Q: What does r2SCAN meta-GGA give for Ba8Pt3Ag2 (C2/m)?
A: The calculated band gap with spin-orbit coupling is 0.00 eV.

Q: What does r²SCAN+U give for Ac2CuMnO6 (C2/m, monoclinic)?
A: The calculated band gap with spin-orbit coupling is 0.00 eV.

Task: estimate the HSE06 hybrid DFT result for CaBiO3 (Pnma, orthorhombic).
Answer: calculated band gap with spin-orbit coupling 0.00 eV

Q: What does r2SCAN meta-GGA give for Ca2IrAgC (P4/mmm, tetragonal)?
A: The calculated band gap with spin-orbit coupling is 0.00 eV.

Q: What does r2SCAN meta-GGA give for ScIrGa2 (P21/m)?
A: The calculated band gap with spin-orbit coupling is 0.00 eV.

Task: estimate the HSE06 hybrid DFT result for Pd2AuBi (P4/mmm, tetragonal).
Answer: calculated band gap with spin-orbit coupling 0.00 eV

Task: estimate the r²SCAN+rVV10 result for Ca6Bi2PS (P21/c, monoclinic).
Answer: calculated band gap with spin-orbit coupling 0.00 eV

Q: What does HSE06 hybrid DFT give for NbTeSe4 (C2/c)?
A: The calculated band gap with spin-orbit coupling is 0.00 eV.

Q: What does HSE06 hybrid DFT give for ordered W0.25Mo0.75Te0.5Se0.5S (P3m1, trigonal)?
A: The calculated band gap with spin-orbit coupling is 0.00 eV.

Q: What does r2SCAN meta-GGA give for Sr3Au9Sn2 (Immm, orthorhombic)?
A: The calculated band gap with spin-orbit coupling is 0.00 eV.

Task: estimate the HSE06 hybrid DFT result for BaMo3Te3 (P63/m, hexagonal).
Answer: calculated band gap with spin-orbit coupling 0.00 eV

Q: What does HSE06 hybrid DFT give for Ag2Te3Se4 (C2/c)?
A: The calculated band gap with spin-orbit coupling is 0.00 eV.

Q: What does r2SCAN meta-GGA give for ScNiSn3 (Cmmm)?
A: The calculated band gap with spin-orbit coupling is 0.00 eV.

Task: estimate the r2SCAN meta-GGA result for VWB2 (Pmc21).
Answer: calculated band gap with spin-orbit coupling 0.00 eV

Task: estimate the HSE06 hybrid DFT result for HgAlSe2 (I4/mcm, tetragonal).
Answer: calculated band gap with spin-orbit coupling 0.00 eV

Task: estimate the r2SCAN meta-GGA result for Nb4AuC2Sb (P-6m2, hexagonal).
Answer: calculated band gap with spin-orbit coupling 0.00 eV

Q: What does r2SCAN meta-GGA give for ScAuZn2 (F-43m, cubic)?
A: The calculated band gap with spin-orbit coupling is 0.00 eV.

Q: What does r2SCAN meta-GGA give for Mo3Fe8Ir (P3m1, trigonal)?
A: The calculated band gap with spin-orbit coupling is 0.00 eV.

Q: What does HSE06 hybrid DFT give for Na2PtH2 (I4/mmm, tetragonal)?
A: The calculated band gap with spin-orbit coupling is 0.00 eV.

Task: estimate the r2SCAN meta-GGA result for Sc3IrGa3 (C2/m, monoclinic).
Answer: calculated band gap with spin-orbit coupling 0.00 eV

Task: estimate the r2SCAN meta-GGA result for Ba3AgSn3 (C2/m, monoclinic).
Answer: calculated band gap with spin-orbit coupling 0.00 eV

Task: estimate the r2SCAN meta-GGA result for La4Pd5Au2 (P2/m, monoclinic).
Answer: calculated band gap with spin-orbit coupling 0.00 eV

Q: What does r2SCAN meta-GGA give for Sc2IrPt (Fm-3m)?
A: The calculated band gap with spin-orbit coupling is 0.00 eV.

Task: estimate the r2SCAN meta-GGA result for Pd4SbP (Cmc21).
Answer: calculated band gap with spin-orbit coupling 0.00 eV